Calculated properties

According to MS-PBEl, TiV2Ga3 [Cmmm] has a calculated VBM–CBM gap of 0.00 eV.